Simulation summary

compound, symmetry, functional, result
Ba2AuN, R-3m, r²SCAN+rVV10, vibrational free energy F_vib at T = 50 K 19 meV per atom; vibrational free energy F_vib at T = 100 K 10 meV per atom; vibrational free energy F_vib at T = 200 K -21 meV per atom; vibrational free energy F_vib at T = 298 K -65 meV per atom; vibrational free energy F_vib at T = 600 K -241 meV per atom; vibrational free energy F_vib at T = 1000 K -534 meV per atom
Ca2CdSb2, Pnma, r²SCAN+rVV10, constant-volume specific heat capacity at 298 K 0.277 J g⁻¹ K⁻¹